Simulation summary

At the LAK with a full core hole on r2SCAN geometries level, an O atom (neighbours Ga at 1.97 Å (which has 5 O), Zn at 2.11 Å (5 O), In at 2.16 Å (5 O), In at 2.33 Å (4 O); 3.54 Å from the defect) at an O vacancy (charge 0; the missing O was bonded to 2 In, 1 Ga and 1 Zn; nearest metals In at 1.9 Å, Zn at 2.0 Å, Ga at 2.0 Å, In at 2.1 Å and Zn at 3.3 Å) in amorphous InGaZnO4 (remark: such values missed their lab check; a learned potential made the glass) shows a shift of the onset of the O K-edge absorption (relative to the same atom without the defect) of -0.12 eV and a shift of the centroid of the O K-edge absorption (relative to the same atom without the defect) of -0.15 eV.